compound & functional & remark & result \\
\hline
the gas-phase ligand exchange Pt(CH3)2(CO)2 + AlCl3 → Pt(CH3)Cl(CO)2 + Al(CH3)Cl2 & transition-state theory with Eckart tunneling on PW6B95-D3(BJ)//ωB97X-D3(BJ) & not checked against measurements; overstated, as the saddle lies below the reactants & log₁₀ of the rate coefficient in cm³ molecule⁻¹ s⁻¹ at 100 °C in the high-pressure limit -16.4; log₁₀ of the rate coefficient in cm³ molecule⁻¹ s⁻¹ at 200 °C in the high-pressure limit -16.2; log₁₀ of the rate coefficient in cm³ molecule⁻¹ s⁻¹ at 300 °C in the high-pressure limit -16.1; log₁₀ of the rate coefficient in cm³ molecule⁻¹ s⁻¹ at 400 °C in the high-pressure limit -15.9 \\
RuO$_{4}$(ads) → RuO$_{3}$(ads) + O(ads) on Al-terminated RuAl(100) & harmonic transition-state theory on RPBE//rev-vdW-DF2 & the barrier may be too low, as DFT didn't follow the whole path & 300 °C reverse rate constant per site at unit coverages, log10(k/s⁻¹) 2.7; log10 of the reactive sticking coefficient at 300 °C 0.0 \\